{"formula": "nickel monosilicide (NiSi)", "sg": "Pnma", "case": "MnP structure with b < a < c, under (001) biaxial tension, equal in-plane strains, zero out-of-plane normal stress", "xc": "r2SCAN", "normal stress σ along the in-plane [100] direction at the highest point of the stress-strain curve (σ > 0 in tension) [GPa]": 20.2, "in-plane normal stress σ ⊥ [100] at σ_max (+ for tension) [GPa]": 12.2, "smallest nickel–nickel separation at maximum stress between atoms that were neighbours at zero strain [Å]": 2.49, "longest Ni–Ni bond length at peak stress (bonds as defined in the unstrained crystal) [Å]": 2.94, "smallest silicon–silicon separation at maximum stress between atoms that were neighbours at zero strain [Å]": 2.93, "longest Si–Si bond length at peak stress (bonds as defined in the unstrained crystal) [Å]": 2.93}
{"formula": "bare TiC(100)", "case": "recoil ejection of C from the surface, kick along the outward normal to the C atom, which has 5 C-Ti bonds to the surface and is outermost, 0.75 nm² cell at 0 K, one trajectory after a recoil of 9.722 eV", "xc": "r2SCAN molecular dynamics", "potential energy gained by the system at time 4.38 fs [eV]": 0.94, "potential energy gained by the system at time 9.17 fs [eV]": 3.10, "potential energy gained by the system at time 13.88 fs [eV]": 5.00, "potential energy gained by the system at time 20.71 fs [eV]": 6.26, "potential energy gained by the system at time 28.97 fs [eV]": 7.13, "potential energy gained by the system at time 37.34 fs [eV]": 7.69}
{"formula": "an isolated pair of neutral Fe and Nb atoms", "case": "lowest electronic state found, spin-unrestricted", "xc": "scalar-relativistic Hartree-Fock", "remark": "unlike r2SCAN's", "excess of α over β electrons at an interatomic distance of 0.5 Å": 3}
{"formula": "In-site W complexed with added H near the boundary between amorphous Al2O3 and the (001) face of bixbyite In2O3", "case": "0.9 Å from interface 1, on the bixbyite In2O3 side", "xc": "HSE06", "remark": "one site in one model; the passivant doesn't stay bonded at the defect; its depth differs with its charge; this method missed its lab check", "a_iso (183W, atom with the most spin, q = +2) [MHz]": -72.6}
{"formula": "InEt3 adsorbed on α-cristobalite SiO2(101) with 4.9 single silanols per nm²", "case": "molecular adsorption, coverage 0.61 nm⁻²", "xc": "ωB97M-V//r2SCAN+rVV10", "remark": "the same calculation in r2SCAN+rVV10 missed its lab check", "binding energy to the surface (negative if bound) [eV]": -1.04}
{"formula": "BuPO3H2 adsorbed on bare β-Mo2N(001)", "case": "coverage 0.69 per nm², intact", "xc": "r2SCAN+rVV10", "remark": "this method missed its lab check; partly dissociated, with a bond stretched by over 18%; the surface is metastable, as it has a lower form; at best metastable, as a reacted form is lower in r2SCAN+rVV10", "binding energy to the surface (negative if bound) [eV]": -2.86}
{"formula": "aqueous-phase oxidation of InCl2(H2O)-PH2 (a model cluster for InP) with Br2 at the In-P bond", "case": "stepwise oxidation mechanism, 3 additional explicit waters, etchant concentration 1 mol/L", "xc": "PBE0-D3(BJ)/SMD//B3LYP-D4", "remark": "this method missed its lab check; the change with temperature is unreliable; rough, as its top isn't a saddle; the metal has fewer neighbors than in many solids, so may react far more easily than its film; the metal may hold too few waters; ωB97M-V's barriers on metals are below measured ones", "log10 of the pseudo-first-order Eyring rate constant per bond in s⁻¹ at 80 °C and 1 mol/L etchant": 7.9}
{"formula": "a free-standing (-111) film of 5 cation layers cut from monoclinic (P21/c) ZrO2", "case": "with 1 HCl taken up on each face per 44 Å² cell", "xc": "r2SCAN on r2SCAN+rVV10 geometries", "remark": "not checked against measurements; sensitive to the arrangement of H", "magnitude of the vacuum-level step across the film [eV]": 0.00}
{"formula": "elemental rhodium (Rh)", "sg": "Fm-3m", "case": "(001)[100] shear loading, all other σij = 0", "xc": "r2SCAN", "remark": "not checked against measurements", "engineering shear strain γ at the ideal shear strength [%]": 14}
{"formula": "dissociation of adsorbed SiCl2CH3 into adsorbed CH3 and SiCl2 on the Si-terminated NbSi2(10-12) surface", "xc": "harmonic transition-state theory on rev-vdW-DF2", "remark": "this method missed its lab check on barriers", "lg(k_fwd/s⁻¹) at 200 °C": 2.3, "lg(k_fwd/s⁻¹) at 300 °C": 4.1, "lg(k_fwd/s⁻¹) at 400 °C": 5.3, "log10 of the reverse rate coefficient in s⁻¹ per surface site at 300 °C, for unit coverages of the reacting species": 3.4}
{"formula": "the gas-phase reaction GaCl2(OMe) → GaCl2 + OMe", "xc": "a collision-limit estimate on CCSD(T)//PBE0-D3(BJ)", "remark": "not checked against measurements", "maximum possible log10 k∞ at 200 °C, k∞ in s⁻¹": -22.2, "maximum possible log10 k∞ at 300 °C, k∞ in s⁻¹": -15.1, "maximum possible log10 k∞ at 400 °C, k∞ in s⁻¹": -10.1}
{"formula": "HfO2 on InAs(001) (In-term.)", "case": "Hf atom (bonded to 6 O at 2.03 to 2.20 Å; 1.7 Å into the amorphous HfO2 from the interface) in a stack", "xc": "HSE06 ΔSCF", "remark": "atoms' shifts narrowly missed their lab check; one small model of the interface; the frozen core made Hf's shifts 21% too large in test molecules", "ΔBE(Hf 4f) vs. the amorphous HfO2 interior mean [eV]": -0.16}